{"compound": "adsorbate-free Al(111)", "system": "reaction MoO2Cl2 → MoO2Cl* + Cl* (dissociative adsorption), 1.10 nm² simulation cell", "method": "r²SCAN+rVV10", "remark": "a structure isn't fully relaxed", "ZPE(product) − ZPE(separated reactants) [eV]": 0.00}
{"compound": "clean (111) surface of rhodium", "system": "etch step ClF3(g) → Cl (on 3 Rh) + 2 F (each on 1 Rh) + F (on 3 Rh) (ClF3 breaking its Cl-F bond), in-plane supercell area: 0.99 nm2", "method": "r²SCAN+rVV10", "remark": "r2SCAN+rVV10's magnetism here may be an artefact", "ZPVE correction to ΔE_rxn (product relative to separated reactants) [eV]": -0.04}